We ran r2SCAN on the (100) surface of K2NaCdF6 in I4/m (12.0 Å film) and found that its vacuum work function is 8.05 eV.
When the (100) surface of YNbSn in P4/nmm (8.3 Å film) is calculated with HISS, the vacuum work function is 3.82 eV.
We ran PBEsol on the (11-20) face of rhombohedral chromium rhodium nitride (Cr₂RhN) in R3m, rhombohedral (5.4-Å-thick slab) (remark: doubtful) and found that its vacuum work function is 4.54 eV.
When orthorhombic intermetallic Mn₆Co₅Ga (010) in Cmmm, orthorhombic (18.1-Å-thick slab) is calculated with r2SCAN, the vacuum work function is 4.35 eV.